Crystal	Case	Theory	Remark	Molecular adsorption energy, E(surface + molecule) − E(surface) − E(molecule) [eV]
amorphous Al2O3 surface bearing 7.2 OH groups per nm²	MoO2Cl2 adsorbed on a full inhibitor layer of (dimethylamino)dimethyl(3,3,3-trifluoropropyl)silane (bound by SiMe2(C2H4CF3)(NMe2) + H* → SiC5H10F3* + C2H7N; 1.8 per nm²), less one molecule per cell,, 1.11 nm² of surface per supercell	rev-vdW-DF2//r2SCAN+rVV10	not checked against measurements; one patch of a glass that a learned potential made; the slab has a lower form	-1.33
bare (110) face of tungsten	H2 adsorbed on a full inhibitor layer of CF3COOH (bound by CF3COOH → C2OF3* + O* + ½ H2; 3.4 per nm²), 1.48 nm² of surface per supercell	rev-vdW-DF2//r2SCAN+rVV10	r2SCAN+rVV10 missed its lab check on layers' densities and losses	-0.02
a-SiO2 with 4.1 F/nm²	MoOCl4 adsorbed, 1.45 nm² of surface per supercell	optB88-vdW//r2SCAN+rVV10	not checked against measurements; one patch of a glass that a learned potential made; the slab has a lower form	-0.86
disordered RuO2 layer on Ru(0001), with 3.8 OH per nm² (a model of ruthenium's native oxide)	tetrakis(dimethylamido)hafnium adsorbed on a full inhibitor layer of bis(dimethylamino)dimethylsilane (bound by SiMe2(NMe2)2 + H* → SiC4H12N* + C2H7N; 1.9 per nm²), less one molecule per cell,, 1.57 nm² cell	r2SCAN+rVV10	not checked against measurements; one patch of a glass that a learned potential made	-2.01
bare TiN(100)	bis(ethylcyclopentadienyl)ruthenium adsorbed on a full inhibitor layer of octylphosphonic acid (bound by OctPO3H2 → PC8H18O3* + ½ H2; 5.0 per nm²), less one molecule per cell,, 1.78 nm² cell	r2SCAN+rVV10	not checked against measurements; its electronic state is in doubt	-0.59
β-Si3N4(0001) with 6.0 OH and 6.0 NH per nm², carrying the product of O-H* + Mo(NtBu)2(NMe2)2 → O-Mo(NtBu)2(NMe2)* + HNMe2	H2 adsorbed, 1.50 nm² of surface per supercell	HSE06-D3(BJ)//r2SCAN+rVV10	not checked against measurements; the precursor's own reaction is doubtful; the slab has a lower form	-0.15
bare Cu(111)	(cyclopentadienyl)tris(dimethylamido)hafnium adsorbed on a full inhibitor layer of (dimethylamino)dimethyl(octyl)silane (bound by SiMe2(nOct)(NMe2) → SiC12H28N* + ½ H2; 1.3 per nm²), less one molecule per cell,, 1.48 nm² cell	rev-vdW-DF2//r2SCAN+rVV10	not checked against measurements	-1.18
OH-terminated wz-CoO(0001), 5.7 bridge-bonded OH per nm², a model for cobalt's native oxide	MoCl5 adsorbed on a full inhibitor layer of butylphosphonic acid (bound by BuPO3H2 → PC4H10O3* + H*; 2.8 per nm²), less one molecule per cell,, 1.40 nm² of surface per supercell	rev-vdW-DF2//r2SCAN+rVV10	not checked against measurements; includes a rearrangement of the surface; its electronic state is in doubt; this method nearly closes the oxide's gap	-1.65
hydroxylated hexagonal La2O3(0001) (10.0 OH/nm²)	tricarbonyl(trimethylenemethane)ruthenium adsorbed on a full inhibitor layer of butanethiol (bound by BuSH + OH* → C4H9S* + H2O; 5.8 per nm²), less one molecule per cell,, 1.20 nm² of surface per supercell	r2SCAN+rVV10	not checked against measurements; the slab has a lower form; the surface has many forms, and lower ones may exist	-0.63
bare Ru(0001)	tricarbonyl(trimethylenemethane)ruthenium adsorbed on a full inhibitor layer of FC6H4NH2 (bound by FC6H4NH2 → C6H5NF* + ½ H2; 2.5 per nm²), less one molecule per cell,, 1.57 nm² cell	optB88-vdW//r2SCAN+rVV10	not checked against measurements; it binds more strongly between the inhibitors	-0.26
Ge(100)-(2×1), with one H on each dimer atom	Si2H6 adsorbed, 1.28 nm² cell	rev-vdW-DF2//r2SCAN+rVV10	not checked against measurements	-0.34
amorphous HfO2 surface bearing 6.7 OH groups per nm²	tris(methylcyclopentadienyl)yttrium adsorbed on a full inhibitor layer of aniline (bound by aniline + OH* → C6H6N* + H2O; 4.2 per nm²), 1.19 nm² of surface per supercell	ωB97M-V//r2SCAN+rVV10	not checked against measurements; one patch of a glass that a learned potential made	-1.02